DFT results

r2SCAN predicts that an O atom (bonded to 1 In, 1 Ga and 1 Zn; 3.39 Å from the defect) at an O vacancy holding one H (charge -1; as H on metal; the missing O was bonded to 3 In and 1 Ga; nearest metals Ga at 1.5 Å, Zn at 1.9 Å, Ga at 2.2 Å, Zn at 3.2 Å and Ga at 3.3 Å) in a-InGaZnO4 (remark: not checked against measurements; a learned potential made the glass; metals trap two of the electrons, and in HSE06 such forms are almost never as stable as charge +1; without the cell's charged background, about 0.2 eV higher per unit of positive charge; with the core hole its sign may differ) has an initial-state O 1s binding energy relative to the average for oxygen in the defect-free film of -0.23 eV and an O 1s binding energy shift without final-state effects, relative to the same atom in the absence of the defect of -0.09 eV.